According to r2SCAN, bulk InP (F-43m) in which 3.12% of the indium sites are occupied by manganese (impurity density 6.1×10²⁰ cm⁻³) (periodic array of neutral dopants, at the undoped r2SCAN+rVV10 lattice, a competing form, site symmetry -43m) (remark: not checked against measurements) has an energy relative to the preferred form with site symmetry -43m of 1.48 eV, a mean nearest-neighbor distance of Mn of 2.252 Å and a displacement of Mn from the lattice site of 0.00 Å.